First-principles data

According to r2SCAN on r2SCAN+rVV10 geometries, Sc in place of Ga paired with Sc in place of Ga at the 180° domain wall on (21-30) in wurtzite GaN (an IDB* with a kink every 2½ cells, whose step moves those kinks, charge 0, defect at (0.333, 0.667, 0) and (-0.667, -0.333, 0) of the non-polar parent's cell, one defect per 87 Å² of wall) (remark: not checked against measurements) has an overall migration barrier of the domain wall past the defect in the easier direction of 1.243 eV, a largest overall uphill energy for the domain wall to get past the defect, harder of the two directions of 1.243 eV and an Eb of the pristine domain wall (same wall area) of 1.135 eV.
At the r2SCAN on r2SCAN+rVV10 geometries level, a Cl atom (in Cl2Ga; bonded to Ga, and to Ni of the surface) of reacted GaCl3 (split into Cl2Ga (on Ni and Si) and Cl (on Si)) on pristine (010) facet of Pnma NiSi (smallest lattice constant b) (θ = 0.89 nm⁻²) (remark: the thin slab distorts; the surface is metastable, as it has a lower form; other products may be lower) shows a Bader charge on Cl in the ground state of -0.58 e, a Bader charge on Cl in the core-hole state, including the charge of the hole of -0.01 e and an adsorbate Bader electron gain in the core-hole state (overstates charge transfer) of 0.61.
At the HSE06 on r2SCAN geometries level, an O atom (bonded to 3 In and 1 Ga; 3.00 Å from the defect) at interstitial H (charge +1; as a hydroxyl; nearest metals In at 2.5 Å, In at 2.7 Å, In at 2.7 Å, In at 2.7 Å and Zn at 2.7 Å) in a-In–Ga–Zn–O with cation ratio In:Ga:Zn = 2:2:1 (remark: such values missed their lab check; a learned potential made the glass; includes a lasting rearrangement of the glass) shows an electric quadrupole coupling constant C_Q of the O-17 nucleus of -0.60 MHz.
At the RPBE//rev-vdW-DF2 level, *Ti(NH)Br4 → *Ti(NH)Br3 + *Br on the N/Ti-terminated TiN(100) facet (remark: this method puts whole depositions too far uphill) shows a ΔEr (each adsorbed species calculated separately) of -0.87 eV.
According to transition-state theory on r2SCAN+rVV10, bis(tert-butylimido)bis(dimethylamido)molybdenum adsorbed on a full inhibitor layer of (dimethylamino)trimethylsilane (bound by SiMe3(NMe2) + H* → SiC3H9* + C2H7N; 2.7 per nm²), less one molecule per cell, on amorphous Al2O3 with 7.2 OH/nm² (surface cell area 1.11 nm²) (remark: not checked against measurements; crowded by its periodic images; one patch of a glass that a learned potential made; the slab has a lower form; with estimated vibrations) has an activation energy for molecular desorption from the Arrhenius equation at 250 °C of 1.00 eV, a log10 A (s⁻¹), molecular desorption, 250 °C of 19.7, a log10 k_des (k_des in s⁻¹) for desorption of the intact molecule at 150 °C of 7.8, a log10 k_des (k_des in s⁻¹) for desorption of the intact molecule at 250 °C of 10.1 and a log10 k_des (k_des in s⁻¹) for desorption of the intact molecule at 350 °C of 11.6.
According to GGA-PBEsol, the band of the bend of SiH bonded to Ge and two Si (2 modes per cell) at the reacting site after the step SiH2Cl2(g) → SiH2Cl* + Cl* (at two bonded surface atoms (bare Ge and bare Ge)) on Si(110) covered with hydrogen except at the reacting site (1.3 nm² surface cell) (remark: not checked against measurements; the product may have lower forms; rough, from few k-points) has a sum of the two in-plane components of the infrared intensity per cell of 580 km/mol.
At the HSE06-D3//r2SCAN+rVV10 level, F2 on the bare p(2×2)-reconstructed Ge(100) surface with buckled dimers (coverage 0.78 per nm², reacted: split into 2 × F (on Ge), 1 F-F bond opened) (remark: the same calculation in r2SCAN+rVV10 missed its lab check) shows an energy change on reactive adsorption of the gas-phase molecule (negative if exothermic) of -7.45 eV.
According to r2SCAN+rVV10, B and La co-doped wurtzite AlN (4.17% and 4.17% of cation sites, respectively) (stress-free, Al44B2La2N48 SQS supercell, one configuration) has a mean BEC of N perpendicular to c of -2.60 e and an average Born effective charge of N along the c axis of -2.75 e.
At the RPBE ΔSCF on r2SCAN+rVV10 geometries level, a Cl atom (bonded to Ti, and to Ru of the surface; one of 2 alike) of intact adsorbed TiCl4 on clean (0001) surface of ruthenium (θ = 0.99 nm⁻²) (remark: its lab check passed, but had no case like this) shows a Cl 2p3/2 core-electron binding energy (CEBE) from EF on a scale anchored to one measured line of 198.52 eV.
According to LAK on r2SCAN geometries, an O atom (bonded to 3 In and 1 Ga; 3.04 Å from the defect) at interstitial H (charge -1; as a hydroxyl; nearest metals Zn at 2.5 Å, In at 2.8 Å, In at 2.8 Å, Ga at 3.0 Å and Ga at 3.1 Å) in a-In–Ga–Zn–O with cation ratio In:Ga:Zn = 4:1:1 (remark: such values missed their lab check; a learned potential made the glass; it may ionize in a larger cell; metals trap two of the electrons, and in HSE06 such forms are almost never as stable as charge +1) has an electric quadrupole coupling constant C_Q of the O-17 nucleus of -1.94 MHz.
According to r2SCAN+rVV10, one Pd atom on free-standing pristine monolayer 1H-MoS2, at 2% biaxial tension (where it lands, in a periodic sheet of 81 atoms) has a highest occupied eigenvalue aligned to the electrostatic vacuum potential on the atom's side of -5.73 eV and an E_LUMO − E_vac (atom side) of -4.54 eV.
According to CCSD(T)//ωB97X-D3(BJ), gaseous Ir(NH2) (name: amidoiridium) (remark: not checked against measurements; spin-contaminated) has a vertical electron affinity of 0.95 eV.
According to GGA-PBEsol, the Ru vacancy on Si-terminated CsCl-type RuSi(210) (ideal cut, lowest-energy termination) (remark: not checked against measurements; this ideal face wouldn't be stable in equilibrium) has an effective energy of formation at 300 °C with respect to the bulk stoichiometric crystal of -0.12 eV.
At the HSE level, H interstitial (H_i) near the interface, m-HfO2(001) on a-SiO2 (on the a-SiO2 side, 1.6 Å from interface 1, bonds: 1 O at charge +1, 1 Si at charge -1) (remark: one site in one model; a metastable level; includes a wider rearrangement of the stack; the H stays a proton, with its electrons on the stack's own atoms; this method missed its lab check; includes rebonding) shows an ε_vert(0→-1) − E_VBM(monoclinic HfO2) of 5.94 eV, a lattice relaxation energy following the vertical 0 → -1 transition of 2.77 eV, an ε_vert(-1→0) − E_VBM(monoclinic HfO2) of 0.40 eV, a lattice relaxation energy following the vertical -1 → 0 transition of 2.77 eV and a configuration-coordinate difference ΔQ between the 0 and -1 charge states of 4.2 amu^½ Å.
According to GGA-PBEsol, layered hexagonal (held flat) Ga0.75Sc0.25N with La on 2.08% of the cation sites (stress-free, one quasi-random Ga35Sc12LaN48 cell) (remark: not checked against measurements) has a ΔE vs. wurtzite (B4) of 247.8 meV per formula unit.
At the r²SCAN level, an O atom (bonded to 1 In and 2 Ga; 2.72 Å from the defect) at an O vacancy (charge 0; the missing O was bonded to 3 In and 1 Ga; nearest metals In at 1.5 Å, In at 2.1 Å, In at 2.4 Å, Ga at 2.8 Å and In at 3.7 Å) in amorphous InGaZnO4 generated with a cooling rate of 270 K/ps (remark: not checked against measurements; a learned potential made the glass; with the core hole its sign may differ) shows an O 1s binding energy shift in the initial-state approximation, relative to the O mean in the pristine film of 0.33 eV and an O 1s BE shift (initial state only, same atom, defective minus pristine) of 0.17 eV.
According to r2SCAN+rVV10, V,N-codoped monoclinic HfO2 (P21/c) with V on 12.5% of cation sites and N on 6.25% of anion sites (stress-free, Hf28V4O60N4 SQS supercell, one configuration) (remark: not checked against measurements) has a shortest cell edge in the pseudocubic setting of 5.074 angstrom, a second-longest pseudocubic lattice parameter of 5.126 angstrom and a longest pseudocubic lattice constant of 5.283 angstrom.
At the r2SCAN+rVV10 with HSE06 band edges level, an interstitial arsenic atom (As_i) in α-tin(II) oxide (dopant-favourable growth limit, μ_As − μ_As(elemental) = -0.2 eV) (remark: an unsure finite-size correction; a lower state may be missing; not checked against measurements) shows a formation energy in the +1 charge state with the Fermi level at the valence band maximum of 3.21 eV, a formation energy in the 0 charge state with the Fermi level at the valence band maximum of 3.01 eV, a formation energy in the -1 charge state with the Fermi level at the valence band maximum of 3.16 eV and a ΔHf (EF = E_VBM + Eg/2) of 3.01 eV.
According to ωB97M-V/C-PCM//B3LYP-D4 with no outer waters and a literature proton hydration energy, the aqueous half-reaction [Pd(OH)3(H2O)3]⁺ + 2 e⁻ ⇌ [Pd(OH)3(H2O)]⁻ + 2 H2O (remark: the same calculation in ωB97M-V/SMD missed its lab check) has an E⁰ vs. standard hydrogen electrode of 1.33 V.
According to PBEsol ΔSCF on r2SCAN+rVV10 geometries, a C atom (bonded to 2 C and O, and to N of the surface) of intact adsorbed acetylacetone (enol) on clean (0001) surface of β-Si3N4 (θ = 0.67 nm⁻²) (remark: not checked against measurements; the surface is metastable, as it has a lower form; at best metastable, as a reacted form is lower) has a C 1s binding energy shift vs. gas-phase acetylacetone (reference C bonded to O and 2 C, bond lengths to non-H atoms 1.31, 1.38 and 1.49 Å) of 0.96 eV.
At the r2SCAN on r2SCAN+rVV10 geometries level, an F atom (in FXe; bonded to Xe) of reacted XeF2 (split into FXe (on O) and F (on Si)) on amorphous SiO2 with 4.1 OH groups/nm² (θ = 0.69 nm⁻²) (remark: one small patch, and a learned potential made the glass; the surface is metastable, as it has a lower form; other products may be lower) shows a Bader charge on F in the ground state of -0.59 e.
At the r²SCAN level, interstitial O in Ti2AlC (P63/mmc) (under 1 bar each of H2O and H2, if no compound forms) (remark: not checked against measurements; beyond the dilute limit, so only a formal value) shows a log10 of the equilibrium concentration of dissolved O in atoms per host atom at 100 °C of 20.9, a log10 of the equilibrium concentration of dissolved O in atoms per host atom at 400 °C of 10.4 and a log10 of the equilibrium concentration of dissolved O in atoms per host atom at 800 °C of 5.7.
According to r²SCAN, a Si dangling bond (backed by two Si and one Ge, a model of the Pb1 centre) near the interface of SiO2 on pseudomorphic Si0.5Ge0.5(001) with the in-plane lattice constant of Si (d_int = 1.0 Å (in Si0.5Ge0.5, from interface #1)) (remark: one site in one model; the same calculation in HSE06 failed its lab check on Si and SiC) has a thermodynamic charge transition level ε(0/-1) referenced to the Si0.5Ge0.5 valence band maximum of 0.31 eV.
At the transition-state theory on HSE06-D3(BJ)//r2SCAN+rVV10 with a ωB97M-V cluster correction level, the reaction H(g) + F* → HF(g) (abstraction by a radical) at a surface C atom on otherwise H-covered 4H-SiC(000-1) (a neighbouring C bears H, 0.98 nm² cell) (remark: r2SCAN+rVV10 missed its lab check on barriers) shows a log10 of the pseudo-first-order rate constant (s⁻¹) for reaction of a free site with the gas at 1 Torr and 1100 °C of 3.3, a log10 of the pseudo-first-order rate constant (s⁻¹) for reaction of a free site with the gas at 1 Torr and 1350 °C of 3.8 and a log10 of the pseudo-first-order rate constant (s⁻¹) for reaction of a free site with the gas at 1 Torr and 1600 °C of 4.1.